Simulation summary

ThAl₃ (P6₃/mmc), (101̄1) face, terminated by 2 Al over Th | r²SCAN | surface formation energy: 1.3 J/m2
Bi2ZnZrO6 (R3), Cr on Zr's site, in the growth that favours it most | r2SCAN with HSE06 band edges | energy of formation for net charge -4 with the electron chemical potential at the VBM: 13.70 eV
chalcopyrite magnesium silicon arsenide, substitutional P impurity at the Si site | r2SCAN with HSE06 band edges (remark: further charges may be stable) | ZPL energy for hole capture by the -1 charge state: 1.43 eV | Franck–Condon relaxation energy on hole trapping by the -1 charge state: 1.06 eV | mean phonon energy ħω for hole capture at q = -1: 11 meV | lower limit of the Huang-Rhys parameter for hole capture at q = -1: 94.6 | crossing-point barrier for nonradiative multiphonon hole capture by the center in charge state -1: 0.03 eV
CsCl-type MnNi, single lanthanum impurity atom | r²SCAN (remark: it replaces Mn; with a chemical potential of -0.47 eV for the replaced atom) | enthalpy of dissolution of the solute from its elemental form: 2.22 eV